## LaMgSb2 (space group P4/nmm)
r2SCAN+rVV10 results
real permittivity ε′ at 633 nm: 6.0
imaginary permittivity ε″ at 633 nm: 8.2

## orthorhombic Fe$_{2}$B$_{7}$ (space group Pbam)
r²SCAN results
real permittivity ε′ at 633 nm: 7.7
imaginary permittivity ε″ at 633 nm: 19

## tetragonal Hf$_{2}$MoIr (space group P4/mmm)
r²SCAN results
real permittivity ε′ at 633 nm: 4.9
imaginary permittivity ε″ at 633 nm: 19

## Pd6Pt5In (space group Cmmm)
r²SCAN results
real permittivity ε′ at 633 nm: -17
imaginary permittivity ε″ at 633 nm: 19

## tetragonal CrMn$_{2}$Ir (space group P4/mmm)
r²SCAN results
real permittivity ε′ at 633 nm: 7.3
imaginary permittivity ε″ at 633 nm: 21

## tetragonal Pd$_{6}$AuBi (space group P4/mmm)
r²SCAN results
real permittivity ε′ at 633 nm: -8.8
imaginary permittivity ε″ at 633 nm: 23

## MnPd6Cu (space group Fm-3m)
r²SCAN results
real permittivity ε′ at 633 nm: -9.9
imaginary permittivity ε″ at 633 nm: 20

## monoclinic Ba$_{2}$Ag$_{5}$Zn$_{4}$ (space group C2/m)
r²SCAN results
real permittivity ε′ at 633 nm: -10
imaginary permittivity ε″ at 633 nm: 14

## ErAgSn (space group P-62m)
r²SCAN results
real permittivity ε′ at 633 nm: 9.7
imaginary permittivity ε″ at 633 nm: 19

## orthorhombic BaTeSe (space group Imm2)
r2SCAN+rVV10 results
real permittivity ε′ at 633 nm: 5.9
imaginary permittivity ε″ at 633 nm: 1.7

## orthorhombic SrRhAg (space group Imma)
r²SCAN results
real permittivity ε′ at 633 nm: -1.0
imaginary permittivity ε″ at 633 nm: 17

## monoclinic Ca$_{3}$AgGa$_{3}$ (space group C2/m)
r²SCAN results
real permittivity ε′ at 633 nm: -6.5
imaginary permittivity ε″ at 633 nm: 15